r2SCAN molecular dynamics gives the recoil ejection of H from the surface of α-cristobalite SiO2(101) with 4.9 single silanols per nm² (7.426 eV primary knock-on atom H in the topmost position, 1 H–O bond to the slab, directed along the normal toward vacuum, 1.63 nm² cell, 0 K, one simulation) a vertical rise Δz of H at 1.46 fs of 0.54 Å, a vertical rise Δz of H at 3.12 fs of 1.05 Å, a vertical rise Δz of H at 5.22 fs of 1.51 Å, a vertical rise Δz of H at 9.16 fs of 2.02 Å and a vertical rise Δz of H at 14.97 fs of 2.50 Å.